(21-30)-plane 180° domain wall of wz-MgS, an IDB* with a kink every 2½ cells, whose step moves those kinks; HSE06 on r²SCAN+rVV10 geometries (remark: not checked against measurements); domain-wall energy: 87.3 mJ/m²; domain-wall motion barrier per unit wall area: 66.6 mJ/m²
(010) 180° domain wall in orthorhombic Pca21 HfO<sub>2</sub>, with the tetragonal pattern reversed and the polar layers in register, which is locally Pbca, at -2% biaxial strain across the polar axis; DFT-PBEsol (remark: not checked against measurements); domain-wall energy: -68.4 mJ/m²; DW motion barrier for a uniform one-step displacement of the whole wall, O confined to its cation tetrahedron: 470.0 mJ/m²; change in polarization across the wall, with oxygen staying in its cation tetrahedron: 120.9 μC/cm2
(11-20)-plane 180° domain wall of wz-AlN, the armchair inversion boundary, at -3% biaxial strain across the polar axis; HSE06 on r²SCAN+rVV10 geometries (remark: not checked against measurements); domain-wall energy: 333.4 mJ/m²; domain-wall motion barrier per unit wall area: 410.1 mJ/m²
(11-20)-plane 180° domain wall of wz-Al<sub>0.333</sub>Ga<sub>0.667</sub>N, the armchair inversion boundary, one random arrangement of 240 sites; HSE06 on r²SCAN+rVV10 geometries (remark: not checked against measurements); domain-wall energy: 349 mJ/m²; average barrier to domain-wall displacement by one step with the wall constrained to stay planar: 344 mJ/m²
(31-40)-plane 180° domain wall of wz-SiC, an IDB* with a kink every 3½ cells, whose step moves those kinks, at +2% biaxial strain across the polar axis; LDA on r²SCAN+rVV10 geometries (remark: not checked against measurements); domain-wall energy: 489.7 mJ/m²; domain-wall motion barrier per unit wall area: 243.8 mJ/m²
(010) 180° domain wall in orthorhombic Pca21 ZrO<sub>2</sub>, with the tetragonal pattern reversed and the polar layers in register, which is locally Pbca, at -1% biaxial strain across the polar axis; HSE06 on r²SCAN+rVV10 geometries (remark: not checked against measurements); domain-wall energy: -22.9 mJ/m²; DW motion barrier for a uniform one-step displacement of the whole wall, O confined to its cation tetrahedron: 401.1 mJ/m²
(11-20)-plane 180° domain wall of wz-Al<sub>0.083</sub>Ga<sub>0.917</sub>N, the armchair inversion boundary, one random arrangement of 240 sites; PBEsol on r²SCAN+rVV10 geometries (remark: not checked against measurements); domain-wall energy: 362 mJ/m²; average barrier to domain-wall displacement by one step with the wall constrained to stay planar: 306 mJ/m²
(100) 180° domain wall in orthorhombic Pca21 Hf<sub>0.5</sub>Zr<sub>0.5</sub>O<sub>2</sub>, with the tetragonal pattern reversed and the polar layers in register, cations ordered in planes that alternate along c, at -3% biaxial strain across the polar axis; HSE06 on r²SCAN+rVV10 geometries (remark: not checked against measurements); domain-wall energy: 147.4 mJ/m²; E<sub>b</sub> for moving the whole wall by one step via oxygen crossing the cation plane: 55.3 mJ/m²
the 180° domain wall on (21-30) in wurtzite Zn0.917Mg0.083O, an IDB* with a kink every 2½ cells, whose step moves those kinks, one random arrangement of 216 sites; LDA on r²SCAN+rVV10 geometries (remark: not checked against measurements); domain-wall energy: 208 mJ/m²
(10-10)-plane 180° domain wall of wz-Al<sub>0.750</sub>Lu<sub>0.250</sub>N, the zigzag inversion boundary IDB*, one random arrangement of 216 sites; PBEsol on r²SCAN+rVV10 geometries (remark: not checked against measurements); domain-wall energy: 141 mJ/m²; average barrier to domain-wall displacement by one step with the wall constrained to stay planar: 370 mJ/m²
the 180° domain wall on (100) in polar orthorhombic (Pca21) Zr0.75Hf0.25O2, with the tetragonal pattern kept and the polar layers shifted by half a cell, cations ordered with one Hf in each 12-atom cell; DFT-PBEsol (remark: not checked against measurements; the cell's two walls may interact); domain-wall energy: 383.2 mJ/m²; DW motion barrier for a uniform one-step displacement of the whole wall, O confined to its cation tetrahedron: 12.9 mJ/m²
(11-20)-plane 180° domain wall of wz-AlP, the armchair inversion boundary, at +3% biaxial strain across the polar axis; DFT (r2SCAN) (remark: not checked against measurements); domain-wall energy: 188.5 mJ/m²; domain-wall motion barrier per unit wall area: 219.3 mJ/m²; polarization difference across the domain wall: 172.9 μC/cm2
(10-10)-plane 180° domain wall of wz-GaN, the zigzag inversion boundary IDB*, at +1% biaxial strain across the polar axis; HSE06 on r²SCAN+rVV10 geometries (remark: not checked against measurements); domain-wall energy: 293.6 mJ/m²; domain-wall motion barrier per unit wall area: 511.3 mJ/m²
the 180° domain wall on (10-10) in wurtzite CdSe, the zigzag inversion boundary IDB*, at -3% biaxial strain across the polar axis; DFT (r2SCAN) (remark: not checked against measurements); domain-wall energy: 117.1 mJ/m²; domain-wall motion barrier per unit wall area: 224.0 mJ/m²; polarization difference across the domain wall: 106.9 μC/cm2
(11-20)-plane 180° domain wall of wz-CdS, the armchair inversion boundary; r²SCAN+rVV10 (remark: not checked against measurements); domain-wall energy: 138.6 mJ/m²; domain-wall motion barrier per unit wall area: 95.7 mJ/m²; field needed to eliminate the energy barrier to moving the whole wall at 0 K: 17 MV/cm; polarization difference across the domain wall: 105.7 μC/cm2
(10-10)-plane 180° domain wall of wz-ZnO, the zigzag inversion boundary IDB*, at -3% biaxial strain across the polar axis; r²SCAN+rVV10 (remark: not checked against measurements); domain-wall energy: 224.9 mJ/m²; domain-wall motion barrier per unit wall area: 360.9 mJ/m²; field needed to eliminate the energy barrier to moving the whole wall at 0 K: 25 MV/cm; polarization difference across the domain wall: 198.0 μC/cm2